First-principles data

We ran DD-RSH-CAM on monoclinic Li$_2$CdGeSe$_2$Te$_2$ [C2] and found that its calculated minimum direct band gap is 2.246 eV.